Formula, Symmetry, System, Method, Remark, Result
Ta₃Sb (211) surface, Pm3̄n, -, r²SCAN, "on (211), with the saddle 0.45 eV below the gas", barrier to splitting gaseous H2 in r2SCAN 0 eV
fcc Tl, -, nonmagnetic calculation, r2SCAN+rVV10, -, formation energy 0.02 eV per atom